At the r2SCAN meta-GGA level, the (111) surface plane of strontium pyrotantalate (Sr$_{2}$Ta$_{2}$O$_{7}$) (space group #227) (remark: may be polar) shows a surface energy of 2.02 J/m2. According to r2SCAN meta-GGA, the (210) surface of Sc2SnO (space group Pnma) has a surface energy of 0.76 J/m2. According to DFT (PBEsol), the (001) surface plane of Y$_{4}$Pd$_{3}$Ga$_{16}$ (space group #123) has a surface energy of 1.09 J/m2. At the r2SCAN meta-GGA level, the (311) surface plane of MnNiSn (space group #216) shows a surface energy of 1.38 J/m2. At the r2SCAN meta-GGA level, the (10$\bar{1}$) surface plane of Li$_{3}$Ni$_{7}$P$_{4}$ (space group #12) (without spin polarization) shows a surface energy of 1.32 J/m2. At the r2SCAN meta-GGA level, the (100) surface plane of Sr$_{4}$Cu$_{2}$O$_{7}$ (space group #14) shows a surface energy of 0.66 J/m2. According to DFT (PBEsol), the (112) surface of Pr2PdGa7 (space group P-4m2) has a surface energy of 0.93 J/m2. At the r2SCAN+rVV10 level, the (100) surface plane of Tl$_{5}$Nb$_{2}$S$_{4}$Br$_{9}$ (space group #71) shows a surface energy of 0.20 J/m2. According to r2SCAN meta-GGA, the (101) surface plane of Ta$_{2}$Co (space group #140) (without spin polarization) has a surface energy of 3.02 J/m2. At the r2SCAN meta-GGA level, the (102) surface of SmNi2As2 (space group I4/mmm) (without spin polarization) shows a surface energy of 0.91 J/m2. According to r2SCAN meta-GGA, the (01$\bar{1}$1) surface plane of Hf$_{3}$TaAl$_{2}$C$_{2}$ (space group #156) has a surface energy of 2.23 J/m2. According to r2SCAN meta-GGA, the (103) surface plane of BaMnPF (space group #129) (remark: perhaps lowered by a distortion) has a surface energy of 0.79 J/m2. According to r2SCAN+rVV10, the (001) surface plane of NdSb$_{3}$Te$_{6}$ (space group #11) has a surface energy of 0.30 J/m2. At the r2SCAN meta-GGA level, the (10$\bar{1}$7) surface plane of ThUC$_{2}$ (space group #166) shows a surface energy of 1.46 J/m2. According to r2SCAN meta-GGA, the (001) surface plane of ScNiCu (space group #62) (without spin polarization) has a surface energy of 1.78 J/m2. According to r2SCAN meta-GGA, the (011) surface plane of Pb$_{2}$B$_{2}$O$_{5}$ (space group #1) has a surface energy of 0.60 J/m2. At the r2SCAN meta-GGA level, the (100) surface plane of MnCo (space group #221) shows a surface energy of 2.32 J/m2. At the r2SCAN meta-GGA level, the (013) surface plane of TaAl$_{2}$ (space group #62) shows a surface energy of 1.61 J/m2. According to r2SCAN meta-GGA, the (112) surface of Zr2NiGe2 (space group C2/m) (no spin) has a surface energy of 1.85 J/m2. According to r2SCAN meta-GGA, the (102) surface plane of Fe$_{4}$CoB$_{2}$P (space group #140) has a surface energy of 2.01 J/m2. At the r2SCAN meta-GGA level, the (211) surface plane of BaCd (space group #221) shows a surface energy of 0.50 J/m2. At the r2SCAN meta-GGA level, the (011) surface of SrGaP (space group Pnma) shows a surface energy of 0.78 J/m2. According to r2SCAN meta-GGA, the (110) surface of Sr4SeS3 (space group Pm-3m) has a surface energy of 0.69 J/m2. At the r2SCAN meta-GGA level, the (110) Sr2RhHfO6 surface (space group P21/c) shows a surface energy of 1.32 J/m2.